The etch step (*Si)2(*SiH)SiH + HCl(g) → (*Si)2SiHCl + *SiH2 (HCl breaking the Si-Si dimer bond; biaxially strained by -2%) on H-Si(100) surface (2×1, 1 H on each dimer atom) (1.14 nm² cell) was studied in HSE06-D3(BJ)//r2SCAN+rVV10 (remark: its k-points omit Γ, so the gap may be too wide), where its calculated electronic gap of the starting thin slab model, counting surface states equals 2.11 eV, its E_HOMO − E_vac of the slab before reaction equals -5.29 eV, its E_LUMO (slab, before reaction, vs. vacuum) equals -3.18 eV, its calculated band gap of the thin slab at the transition state, including surface states equals 2.04 eV and its calculated post-reaction thin-slab bandgap (products adsorbed, surface states included) equals 2.10 eV.
Within HSE06-D3(BJ)//r2SCAN+rVV10, the etch step (*O)2SiCl2 + HCl(g) → (*O)SiCl3 + *OH (HCl breaking the Si-O back bond; once the site has reacted with 1 HCl) on amorphous SiO2 with 4.1 OH per nm² (at the Si that starts bonded to O at 1.60, O at 1.61, Cl at 2.03 and Cl at 2.04 Å, whose 1.61 Å bond breaks, 1.45 nm² cell) (remark: one patch of a glass that a learned potential made; one site of one small amorphous model; the surface is metastable, as it has a lower form) is found to have a calculated electronic gap of the starting thin slab model, counting surface states of 7.42 eV, an E_HOMO − E_vac of the slab before reaction of -8.92 eV, an E_LUMO (slab, before reaction, vs. vacuum) of -1.50 eV, a calculated band gap of the thin slab at the transition state, including surface states of 6.34 eV and a calculated post-reaction thin-slab bandgap (products adsorbed, surface states included) of 7.47 eV.
The etch step (*N)SiF3 + H2(g) → *NH + SiHF3(g) (H2 breaking the last Si-N back bond; once the site has reacted with 2 HF; the site also has a dative bond) on NH₂/NH-terminated β-Si₃N₄(0001) (6.0 NH₂/nm², 6.0 NH/nm²) (1.50 nm² cell) was studied in HSE06-D3(BJ)//r2SCAN+rVV10 (remark: the reference surface relaxed to a lower form), where its calculated electronic gap of the starting thin slab model, counting surface states equals 4.61 eV, its E_HOMO − E_vac of the slab before reaction equals -5.58 eV, its E_LUMO (slab, before reaction, vs. vacuum) equals -0.98 eV, its calculated band gap of the thin slab at the transition state, including surface states equals 4.77 eV, its calculated thin-slab band gap including surface states after the reaction step and removal of any gaseous product equals 4.16 eV and its position of the slab's highest occupied electronic level after the step and loss of any gaseous product (vacuum level set to zero) equals -4.89 eV.
Within HSE06-D3(BJ)//r2SCAN+rVV10, the etch step (*Si)Si(OH)3 + H2O(g) → *SiH + Si(OH)4(g) (H2O breaking the last Si-Si back bond; once the site has reacted with 2 H2O) on H-terminated Si₀.₅Ge₀.₅(100)-(2×1) with one H per dimer atom (at the Si that starts bonded to O at 1.63, O at 1.64, O at 1.65 and Si at 2.36 Å, whose 2.36 Å bond breaks, 1.22 nm² cell) (remark: its k-points omit Γ, so the gap may be too wide; may include the relief of strain in an etched pit; one random arrangement of the alloy) is found to have a calculated thin-slab band gap including surface states after the reaction step and removal of any gaseous product of 2.23 eV, a position of the slab's highest occupied electronic level after the step and loss of any gaseous product (vacuum level set to zero) of -5.29 eV and a lowest unoccupied energy level of the slab relative to vacuum after the reaction step and removal of any gaseous product of -3.06 eV.